First-principles data

monoclinic CaNi2In2(0 1 0) [C2/m] (thickness t = 6.0 Å) was studied in r2SCAN+rVV10, where its surface formation energy equals 1.26 J/m2.
Within GGA-PBEsol, monoclinic Au8Ga3Sn2(1 0 0) [C2/m] (thickness t = 13.4 Å) is found to have a surface formation energy of 0.78 J/m2.
Pb_Y in cubic YB6 [Pm-3m] (substituted fraction x = 1/8) was studied in AM05, where its density of states within about 0.4 eV of the Fermi energy equals 0.125 states/eV per atom.
hexagonal Y3RhPd2Sn3 [P-62m] was studied in GGA-PBEsol, where its ΔE_f equals -1.00 eV per atom.
Within HLE16, Li2MnBr2Cl2 [Pmm2] is found to have a maximum site-projected spin moment of 4.649 Bohr magnetons.
tetragonal PdCuZnAl [P4mm] was studied in GGA-PBEsol, where its softest optical mode frequency at q = 0 (negative if unstable) equals 123.0 cm^-1.
Within MS-B86bl, a neutral Co-on-Ni antisite (10-fold site) in YCo4Ni8 [C2/m] (26-atom cell, from the pure elements) (remark: doubtful: it includes the strain energy of another functional's geometry) is found to have a formation energy of 0.04 eV.
cubic Ba2ZrMnO6 [Fm-3m] was studied in GGA-PBEsol (remark: not the ground state), where its magnetic moment per atom equals 0.30 μ_B/atom.
Within r2SCAN+rVV10, a neutral W vacancy in W2TiMoTe8 [P1] (24-atom cell, from the pure elements) is found to have a formation energy of 2.57 eV.
Within r²SCAN, tetragonal Rh5Pd(1 1 0) [P4/mmm] (thickness t = 7.6 Å) is found to have a calculated bandgap energy of 0.00 eV.
La_U in tetragonal UNi2Ge2 [I4/mmm] (substituted fraction x = 1/6) was studied in GGA-PBEsol, where its density of states within about 0.4 eV of the Fermi energy equals 1.522 states/eV per atom, its spin polarisation near the Fermi level equals 9.00 %, its net spin magnetic moment per cell equals 1.813 Bohr magnetons and its maximum site-projected spin moment equals 1.816 Bohr magnetons.
Within r2SCAN+D3(BJ)-ATM+SOC, a neutral Lu vacancy in LuPtSn [P31m] (27-atom cell, from the pure elements) (remark: doubtful: it includes the strain energy of another functional's geometry) is found to have a formation energy of 3.75 eV.